Simulation summary

vdW-DF-cx run on KRuF6 [R-3] (remark: doubtful) finished: me* = 5.21 m_e
PBEsol run on ZnWS4 [P2/c] finished: mass density = 5.124 g cm⁻³, mean NN distance = 2.280 angstrom, a = 5.512 angstrom, lattice constant b = 7.834 angstrom, cell length c = 5.701 angstrom, conventional unit cell angle β = 96.28 °
r2SCAN run on TiFeNi2 [I4/mmm], same cell size and shape as TiFePt2 (remark: doubtful) finished: polycrystalline longitudinal sound velocity = 4.412 km s⁻¹, polycrystalline shear wave velocity = 2.662 km s⁻¹, elastic Debye temperature θD = 359.8 K
PBEsol run on Co3Ga [Cmcm], same cell size and shape as Co3Si finished: mean NN distance = 2.335 angstrom, average of the 10 shortest interatomic distances from the Ga site = 2.417 angstrom
r²SCAN+D3(BJ) run on PbS [Pm-3m], under an applied pressure of 6 GPa finished: mean carrier speed at the Fermi energy = 5.120 10⁵ m/s
r²SCAN+SOC run on Ru4AgGa5 [P4/mmm] finished: formation energy = -0.26 eV atom⁻¹
B3LYP run on CdHgSSe [Ima2], +3% equibiaxial strain in (001), other strain components zero finished: calculated band gap Eg = 0.98 eV
r2SCAN run on Co3Ni [P63/mmc], -2.4% uniaxial strain along [1-100] finished: net magnetic moment μ = 1.49 μB per atom
PET-OMAD-S (machine-learned potential) run on MgZnS2 [Cc] finished: average volume per atom = 20.8 Å^3/atom
r2SCAN run on GaBAs2 [R3m] finished: mass density = 5.278 g cm⁻³, mean NN distance = 2.194 angstrom, a = 3.698 angstrom, cell length c = 36.73 angstrom, average of the 4 shortest interatomic distances from the Ga site = 2.367 angstrom
SevenNet-l3i5 (machine-learned potential) run on V6CoPd [Pm-3] finished: bulk modulus = 217 GPa
rVV10 run on MgZn2Cl6 [C2/m] finished: me* = 0.40 m_e
PBEsol+DMFT run on MnTa3B4 [Pmm2] finished: max. long-lived d moment (PM state) = 1.781 μB, maximum instantaneous local moment of a d shell = 2.488 μB
PBEsol run on Fe5WSi4 [P4/mmm] finished: bulk modulus = 275 GPa
LDA run on MgCdScN [P2/m] finished: electronic density of states near the Fermi level (within about 0.4 eV) = 0.741 states/eV per atom
HSE06+D3(BJ) run on C6H16Al2Cl4N2 [P-1], at 0.5 GPa finished: average volume per atom = 10.7 Å^3/atom